At the HSE06 hybrid DFT level, antifluorite magnesium germanide (+2% equibiaxial strain in (111), other strain components zero) shows a mean distance to the nearest neighbour of 2.767 Å, a shortest distance from Ge to its first shell of neighbours of 2.767 Å and a longest distance from Ge to its first shell of neighbours of 2.811 Å.

According to HSE06 hybrid DFT, NaBaTiBiO6 (space group F-43m) (+1% biaxial strain in the (001) plane, other dimensions held) has a mean distance to the nearest neighbour of 2.158 Å, a shortest distance from Ba to its first shell of neighbours of 2.866 Å and a longest distance from Ba to its first shell of neighbours of 2.880 Å.

According to r2SCAN meta-GGA, rhombohedral Hf<sub>4</sub>N<sub>3</sub> (space group R-3m, No. 166) (+3% equibiaxial strain in (0001), other strain components zero) has a mean distance to the nearest neighbour of 2.285 Å, a shortest distance from N to its first shell of neighbours of 2.257 Å and a longest distance from N to its first shell of neighbours of 2.330 Å.

At the r2SCAN+D3(BJ) level, monoclinic C<sub>4</sub>Br<sub>2</sub>F<sub>6</sub>Te (space group C2/c, No. 15) (same cell size and shape as C<sub>4</sub>Cl<sub>2</sub>F<sub>6</sub>Te) shows a mean distance to the nearest neighbour of 1.586 Å and a mean distance from the Br site to its first shell of neighbours of 2.671 Å.

According to HSE06 hybrid DFT, cubic platinum pernitride (PtN<sub>2</sub>) (space group Pa-3, No. 205) (uniaxial ε_[001] = +1.5%, ε<sub>⊥</sub> = 0) has a mean distance to the nearest neighbour of 1.634 Å, a shortest distance from Pt to its first shell of neighbours of 2.069 Å and a longest distance from Pt to its first shell of neighbours of 2.093 Å.

According to r2SCAN meta-GGA, trigonal Mg<sub>4</sub>Zn<sub>2</sub>STe<sub>5</sub> (space group P3m1, No. 156) (same cell size and shape as Mg<sub>4</sub>Sn<sub>2</sub>STe<sub>5</sub>) has a mean distance to the nearest neighbour of 2.760 Å and a mean distance from the Zn site to its 6 nearest neighbours of 2.992 Å.

At the HSE06 hybrid DFT level, trigonal Ga<sub>4</sub>AlBAs<sub>6</sub> (space group P3m1, No. 156) (+2% equibiaxial strain in (11-20), other strain components zero) shows a mean distance to the nearest neighbour of 2.378 Å, a shortest distance from Ga to its first shell of neighbours of 2.444 Å and a longest distance from Ga to its first shell of neighbours of 2.503 Å.

At the HSE06+D3 level, rhombohedral BaIn<sub>2</sub>O<sub>4</sub> (space group R-3m, No. 166) (same cell size and shape as BaBi<sub>2</sub>O<sub>4</sub>) shows a mean distance to the nearest neighbour of 2.231 Å and a mean distance from the In site to its first shell of neighbours of 2.065 Å.

According to r2SCAN meta-GGA, Cs2PtF6 (space group P-3m1) (+2.25% shear strain between [1-100] and [11-20]) has a mean distance to the nearest neighbour of 2.215 Å, a shortest distance from Pt to its first shell of neighbours of 1.959 Å and a longest distance from Pt to its first shell of neighbours of 1.960 Å.

At the r2SCAN meta-GGA level, orthorhombic Hf<sub>2</sub>Ta<sub>3</sub>Al<sub>6</sub> (space group Cmmm, No. 65) (same cell size and shape as Ta<sub>3</sub>W<sub>2</sub>Al<sub>6</sub>) shows a mean distance to the nearest neighbour of 2.637 Å and a mean distance from the Hf site to its 13 nearest neighbours of 2.898 Å.

At the DFT (PBEsol) level, rhombohedral MnIr<sub>2</sub>Sn<sub>4</sub> (space group R-3m, No. 166) (same cell size and shape as MnIr<sub>2</sub>Al<sub>4</sub>) shows a mean distance to the nearest neighbour of 2.516 Å and a mean distance from the Sn site to its first shell of neighbours of 2.718 Å.

At the r2SCAN meta-GGA level, HfCoSi (space group Pnma) (+2% biaxial strain in the (010) plane, other dimensions held) shows a mean distance to the nearest neighbour of 2.459 Å, a shortest distance from Co to its first shell of neighbours of 2.330 Å and a longest distance from Co to its first shell of neighbours of 2.502 Å.